First-principles data

rev-vdW-DF2 run on TiN(100), clean surface, band of the N-Si stretch of Si bonded to three C and N (mixed with the Ti-N stretch of N bonded to Si and five Ti; motion of the slab's own bonds; one mode per cell) at the reacting site after the step SiMe3Cl → SiMe3* + Cl*, lateral cell size 1.2 nm² (remark: not checked against measurements; the product may have lower forms) finished: infrared intensity (per cell, field normal to the surface) = 10 km/mol